Simulation summary

DFT (PBEsol) predicts that the (101) facet of tetragonal V5W4Cr (P4/mmm) (11.8 Å thick) has a surface formation energy of 3.60 J m⁻². rev-vdW-DF2 gives Mg8HfZr3Pb4 (I4/mmm) (remark: doubtful: it includes the strain energy of another functional's geometry) a mixing enthalpy with respect to P4/mmm Mg2HfPb and P4/mmm Mg2ZrPb of -0.242 meV/atom. vdW-DF-C09 predicts that Ag substituting for Zn in orthorhombic ZnSiN2 (Pna21) (1 in 8) (remark: doubtful: the moment doesn't fit the electron count, so bands are partly filled on this k-mesh) has a total spin magnetic moment of the cell of 0.699 Bohr magnetons and a largest atomic spin magnetic moment of 0.184 Bohr magnetons. hybrid DFT (HSE06) gives the (100) surface of SrLaGaO4 (I4mm) (5.8 Å film) a calculated bandgap of 3.45 eV. r²SCAN+rVV10 predicts that a neutral Au vacancy (V_Au) in cubic ZrCo4Au (F-43m) (24-atom supercell) (remark: doubtful) has a total spin magnetic moment of the cell of 23.57 Bohr magnetons. hybrid DFT (HSE06) gives MgGa2HfO6 (R3) a cell parameter a of 5.128 Å, a c-axis lattice parameter of 13.79 Å, a mass density of 6.952 g/cm^3, an average distance from each atom to its closest neighbor of 1.947 Å and a mean Ga–neighbor distance (6 nearest neighbors) of 2.024 Å. hybrid DFT (HSE06) gives a substitutional Mo impurity at the Ta site (Mo_Ta) in tetragonal ordered Ta0.5Nb0.5W3 (P4/mmm) (sublattice concentration 1/4) a ΔE_sub of 0.17 eV. hybrid DFT (HSE06) predicts that the (11-20) facet of trigonal RbTlS (P3m1) (6.4 Å thick) has a surface formation energy of 0.20 J m⁻². r²SCAN+D3(BJ) gives a neutral F self-interstitial (F_i) in monoclinic VB2F8 (C2/m) (33-atom supercell) a total spin magnetic moment of the cell of 8 Bohr magnetons and a largest atomic spin magnetic moment of 2.451 Bohr magnetons. DFT (r2SCAN) gives trigonal Sr3TiAl2O9 (P-3m1) a cell parameter a of 5.423 Å, a c-axis lattice parameter of 6.651 Å, a mass density of 4.986 g/cm^3, an average distance from each atom to its closest neighbor of 2.065 Å and a mean Sr–neighbor distance (12 nearest neighbors) of 2.713 Å. r²SCAN+D3(BJ) predicts that P substituting for Se (site 1 of 8) in Ta2WMoSe8 (P3m1) (1 in 24) has a cell parameter a of 3.374 Å, a c-axis lattice parameter of 25.88 Å, a doped-site bond distance d_avg, averaged over the 3 nearest neighbours of 2.430 Å and a volume change per atom of -0.166 %. DFT (r2SCAN) gives tetragonal Au4InSnSb2 (I4/mmm) a V/N of 23.1 Å3/atom.